Simulation summary

| formula | system | method | remark | result |
|---|---|---|---|---|
| HfO2/SiO2 on Si0.75Ge0.25(001) strained to Si | Si vacancy (charge -1; spin moment 1 μB; 1.7 Å into the Si0.75Ge0.25 from the Si0.75Ge0.25/SiO2 interface at the channel's upper face; nearest its centre are O at 1.3 Å, Si at 2.1 Å and Ge at 2.2 Å) in a stack | PBEsol on HSE06 geometries | atoms' shifts narrowly missed their lab check; one small model of the interface; the alloy is an ordered stand-in; atoms move off their sites | change in Si 2p binding energy on introducing the defect (initial-state model, 2-atom average for the higher-valued of 2 kinds of site 3.9 Å from the defect centre) -0.34 eV; defect-induced Si 2p core-level binding energy shift (initial-state approximation, mean of 2 atoms at 4.0 Å from the defect centre) -0.39 eV |
| SiO2-on-Si3N4 structure | interstitial Si (charge 0; 6.6 Å into the amorphous Si3N4 from the interface; nearest its centre are Si at 0.0 Å, N at 1.8 Å and N at 1.8 Å) in a stack | PBEsol on HSE06 geometries | atoms' shifts narrowly missed their lab check; one small model of the interface; includes a wider rearrangement of the stack; a bond of the stack has broken | initial-state Si 2p BE shift due to the defect for the atom with the lower of 2 distinct values 2.9 Å from its center -0.54 eV; defect-induced Si 2p core-level binding energy shift (initial-state approximation, single atom at 2.9 Å from the defect centre, higher-valued of 2 groups there) -0.20 eV; initial-state N 1s BE shift due to the defect for the atom with the lower of 2 distinct values 2.9 Å from its center -0.74 eV; defect-induced N 1s core-level binding energy shift (initial-state approximation, single atom at 2.9 Å from the defect centre, higher-valued of 2 groups there) 0.35 eV; initial-state shift in the 1s binding energy of one nitrogen atom caused by the defect centered 3.0 Å away -0.97 eV; initial-state shift in the 2p binding energy of one silicon atom caused by the defect centered 3.0 Å away -0.54 eV |
| film of SiO2 on (001) Si0.75Ge0.25 fully strained to Si | interstitial H (charge -1; 8.7 Å into the Si0.75Ge0.25 from the interface; nearest its centre are H at 0.0 Å, Si at 1.7 Å and Si at 2.4 Å) in a stack | PBEsol on HSE06 geometries | atoms' shifts narrowly missed their lab check; one small model of the interface; the alloy is an ordered stand-in | initial-state shift in the 2p binding energy of one silicon atom caused by the defect centered 2.8 Å away -0.27 eV; initial-state shift in the 2p binding energy of one silicon atom caused by the defect centered 2.9 Å away -0.25 eV; initial-state shift in the 2p binding energy of one silicon atom caused by the defect centered 3.0 Å away -0.25 eV; initial-state shift in the 2p binding energy of one germanium atom caused by the defect centered 4.3 Å away -0.59 eV; initial-state shift in the 2p binding energy of one silicon atom caused by the defect centered 4.3 Å away -0.29 eV; defect-induced Si 2p core-level binding energy shift (initial-state approximation, mean of 2 atoms at 4.4 Å from the defect centre) -0.23 eV |
| SiO2 on the polar faces of 4H-SiC | Si on C's site (charge +1; spin moment 1 μB; 0.4 Å into the 4H-SiC from the interface at the C face (000-1) of 4H-SiC; nearest its centre are Si at 0.0 Å, Si at 2.2 Å and Si at 2.2 Å) in a stack | PBEsol on HSE06 geometries | atoms' shifts narrowly missed their lab check; one small model of the interface | initial-state Si 2p BE shift due to the defect for the atom with the lower of 2 distinct values 2.2 Å from its center 0.03 eV; defect-induced Si 2p core-level binding energy shift (initial-state approximation, single atom at 2.2 Å from the defect centre, higher-valued of 2 groups there) 0.38 eV; initial-state Si 2p BE shift due to the defect for the atom with the lower of 2 distinct values 2.3 Å from its center 0.22 eV; defect-induced Si 2p core-level binding energy shift (initial-state approximation, single atom at 2.3 Å from the defect centre, higher-valued of 2 groups there) 0.37 eV; initial-state O 1s BE shift due to the defect for the atom with the lower of 2 distinct values 3.0 Å from its center 0.41 eV; defect-induced O 1s core-level binding energy shift (initial-state approximation, single atom at 3.0 Å from the defect centre, higher-valued of 2 groups there) 0.58 eV |
| SiO2-covered Si(001) strained by 1.5% in biaxial compression | Si vacancy (charge -2; 2.1 Å into the Si from the interface; nearest its centre are Si at 1.4 Å, Si at 2.1 Å and Si at 2.1 Å) in a stack | PBEsol on HSE06 geometries | atoms' shifts narrowly missed their lab check; one small model of the interface | defect-induced Si 2p core-level binding energy shift (initial-state approximation, single atom at 3.9 Å from the defect centre, higher-valued of 2 groups there) -0.66 eV; defect-induced initial-state Si 2p binding-energy shift for one atom 4.0 Å from the defect center (3rd highest value among 3 site types at that distance) -0.80 eV; defect-induced initial-state Si 2p binding-energy shift for one atom 4.0 Å from the defect center (2nd highest value among 3 site types at that distance) -0.72 eV; defect-induced ΔEB(Si 2p) (initial state, one atom 4.0 Å from the defect center, highest of 3 distinct values there) -0.50 eV |
| Si(001)–Si3N4 interface | N vacancy with added 2 F (charge +1; 0.2 Å into the Si from the interface; nearest its centre are F at 1.2 Å, F at 1.3 Å and Si at 2.3 Å) in a stack | PBEsol on HSE06 geometries | atoms' shifts narrowly missed their lab check; one small model of the interface | initial-state shift in the 2p binding energy of one silicon atom caused by the defect centered 2.3 Å away 0.80 eV; defect-induced Si 2p core-level binding energy shift (initial-state approximation, mean of 2 atoms at 2.4 Å from the defect centre) 0.43 eV; initial-state shift in the 1s binding energy of one nitrogen atom caused by the defect centered 2.8 Å away 0.44 eV; defect-induced N 1s core-level binding energy shift (initial-state approximation, mean of 2 atoms at 3.0 Å from the defect centre) 0.40 eV; initial-state shift in the 1s binding energy of one nitrogen atom caused by the defect centered 3.1 Å away 0.58 eV; initial-state shift in the 2p binding energy of one silicon atom caused by the defect centered 3.2 Å away 0.62 eV |
| HfO2/SiO2 gate stack on Si(001) | interstitial H (charge -1; 0.9 Å into the Si from the Si/SiO2 interface at the channel's upper face; nearest its centre are H at 0.0 Å, Si at 1.6 Å and O at 2.3 Å) in a stack | PBEsol on HSE06 geometries | atoms' shifts narrowly missed their lab check; one small model of the interface | initial-state shift in the 2p binding energy of one silicon atom caused by the defect centered 1.6 Å away -0.90 eV; initial-state shift in the 1s binding energy of one oxygen atom caused by the defect centered 2.3 Å away -0.90 eV; initial-state shift in the 1s binding energy of one oxygen atom caused by the defect centered 2.5 Å away -0.39 eV; defect-induced initial-state Si 2p binding-energy shift for one atom 2.7 Å from the defect center (3rd highest value among 3 site types at that distance) -0.67 eV; defect-induced initial-state Si 2p binding-energy shift for one atom 2.7 Å from the defect center (2nd highest value among 3 site types at that distance) -0.59 eV; defect-induced ΔEB(Si 2p) (initial state, one atom 2.7 Å from the defect center, highest of 3 distinct values there) -0.29 eV |
| Si4O5N2 on Si(001) | O vacancy with added H (charge 0; spin moment 1 μB; 0.3 Å into the amorphous Si4O5N2 from the interface; nearest its centre are H at 0.3 Å, Si at 1.5 Å and Si at 2.1 Å) in a stack | PBEsol on HSE06 geometries | atoms' shifts narrowly missed their lab check; one small model of the interface | initial-state shift in the 2p binding energy of one silicon atom caused by the defect centered 3.8 Å away 0.01 eV; defect-induced Si 2p core-level binding energy shift (initial-state approximation, mean of 2 atoms at 3.9 Å from the defect centre) 0.01 eV; initial-state shift in the 1s binding energy of one oxygen atom caused by the defect centered 4.0 Å away 0.04 eV |
| Al0.25Ga0.75N/Si3N4 heterostructure formed on the polar surfaces of Al0.25Ga0.75N | Si dangling bond (backed by three N) (charge +1; 4.9 Å into the amorphous Si3N4 from the interface at the N face (000-1) of Al0.25Ga0.75N; nearest its centre are Si at 0.0 Å, N at 1.6 Å and N at 1.6 Å) in a stack | PBEsol on HSE06 geometries | atoms' shifts narrowly missed their lab check; one small model of the interface | initial-state shift in the 2p binding energy of one silicon atom caused by the defect centered 0.0 Å away 1.69 eV; initial-state N 1s BE shift due to the defect for the atom with the lower of 2 distinct values 1.6 Å from its center 1.08 eV; defect-induced N 1s core-level binding energy shift (initial-state approximation, single atom at 1.6 Å from the defect centre, higher-valued of 2 groups there) 1.20 eV; initial-state shift in the 1s binding energy of one nitrogen atom caused by the defect centered 1.7 Å away 1.16 eV; initial-state shift in the 2p binding energy of one silicon atom caused by the defect centered 2.5 Å away 0.80 eV; initial-state shift in the 2p binding energy of one silicon atom caused by the defect centered 2.7 Å away 0.53 eV |